Simulation summary

Within PBEsol, MgAg<sub>2</sub>Zn [P4/mmm] (on the lattice of MgAg2Sn) (remark: doubtful) is found to have a Fermi velocity averaged over the Fermi surface of 11.57 10⁵ m/s.
Within HSE06, PbHgTe<sub>2</sub> [Amm2] (remark: doubtful) is found to have a Fermi velocity averaged over the Fermi surface of 5.273 10⁵ m/s.
Within WC, AuPTe [Cm] (-2.4% uniaxial strain along [010]) (remark: doubtful) is found to have a Fermi velocity averaged over the Fermi surface of 7.081 10⁵ m/s.
MoIr<sub>2</sub> [P6/mmm] (on the lattice of MoNi2) was studied in r2SCAN (remark: doubtful), where its Fermi velocity averaged over the Fermi surface equals 7.002 10⁵ m/s.
KDyO2 [R-3m] was studied in PBEsol, where its Fermi velocity averaged over the Fermi surface equals 0.476 10⁵ m/s, its spin polarisation in the vicinity of the Fermi level equals -100 % and its highest spin moment of any atom equals 4.810 μB.
TiRh [P4/mmm] was studied in LDA, where its Fermi velocity averaged over the Fermi surface equals 3.578 10⁵ m/s.
Within r2SCAN, WRhNi<sub>2</sub> [I4/mmm] (-1.5% biaxial strain in the (100) plane) is found to have a Fermi velocity averaged over the Fermi surface of 3.430 10⁵ m/s, an elastic strain energy of 5.641 meV/atom and a half-trace of the in-plane stress tensor (compression negative) of -5.014 GPa.
Ag<sub>2</sub>PdSn [P3m1] was studied in LDA (remark: doubtful), where its Fermi velocity averaged over the Fermi surface equals 8.089 10⁵ m/s.
Within rMS-RPBEl, NbPdAg [I4mm] is found to have a Fermi velocity averaged over the Fermi surface of 1.875 10⁵ m/s.
Ba<sub>2</sub>RuAu [R3m] was studied in PBEsol (remark: doubtful), where its Fermi velocity averaged over the Fermi surface equals 2.457 10⁵ m/s.
Within PBEsol, YHfPt2 [P4/mmm] is found to have a Fermi velocity averaged over the Fermi surface of 4.560 10⁵ m/s.
HfSc2Cu [P4/mmm] was studied in PBEsol (remark: doubtful), where its Fermi velocity averaged over the Fermi surface equals 2.740 10⁵ m/s.
Np [P4/nmm] was studied in r2SCAN+SOC (remark: doubtful), where its Fermi velocity averaged over the Fermi surface equals 1.845 10⁵ m/s.
In<sub>2</sub>NAs [R3m] (on the lattice of In2NSb) was studied in r2SCAN (remark: doubtful), where its Fermi velocity averaged over the Fermi surface equals 3.370 10⁵ m/s.
UAl<sub>3</sub> [Pm-3m] (+0.75% uniaxial strain along [001]) was studied in PBEsol (remark: not the ground state; doubtful), where its Fermi velocity averaged over the Fermi surface equals 1.908 10⁵ m/s.
AuSn [Pm-3m] was studied in PBEsol (remark: doubtful), where its Fermi velocity averaged over the Fermi surface equals 12.84 10⁵ m/s.
Within MS2, TaCu [Pm-3m] (remark: doubtful) is found to have a Fermi velocity averaged over the Fermi surface of 3.644 10⁵ m/s.
Within TPSS, Ni2CuIn [P4/mmm] (remark: doubtful) is found to have a Fermi velocity averaged over the Fermi surface of 4.110 10⁵ m/s.
Within rSCAN, Nb<sub>2</sub>CrRu [Fm-3m] (remark: doubtful) is found to have a Fermi velocity averaged over the Fermi surface of 3.839 10⁵ m/s.
Within r2SCAN, InBi [P4/nmm] (+3% biaxial strain in the (100) plane) (remark: doubtful) is found to have a Fermi velocity averaged over the Fermi surface of 5.488 10⁵ m/s and an elastic strain energy of 5.772 meV/atom.
Within PBEsol, PtGe [P6<sub>3</sub>/mmc] (on the lattice of ZrGe) (remark: doubtful) is found to have a Fermi velocity averaged over the Fermi surface of 6.621 10⁵ m/s.
Sc<sub>2</sub>ZrPd [P4/mmm] (-1% biaxial strain in the (001) plane) was studied in r2SCAN, where its Fermi velocity averaged over the Fermi surface equals 3.050 10⁵ m/s, its elastic strain energy equals 1.632 meV/atom and its half-trace of the in-plane stress tensor (compression negative) equals -1.327 GPa.
Within r2SCAN, MgSc<sub>2</sub>Fe [P4/mmm] (-1% biaxial strain in the (001) plane) (remark: doubtful) is found to have a Fermi velocity averaged over the Fermi surface of 3.530 10⁵ m/s.
Within OFR2, Ti<sub>3</sub>Sn [Pm-3m] (+1.12% shear strain between [110] and [001]) (remark: doubtful) is found to have a Fermi velocity averaged over the Fermi surface of 1.847 10⁵ m/s.